First-principles data

At the B3LYP-D3(BJ) level, SiH3(NMe2), 200 °C shows an E_saddle (oxide) of 0.21 eV and a reaction energy on the oxide surface of -0.63 eV. At the DFT-r2SCAN level, the ThCr2Si2-type SrCo2Si2 (103) surface in I4/mmm (spin-paired calculation) shows a surface energy of 1.36 J/m².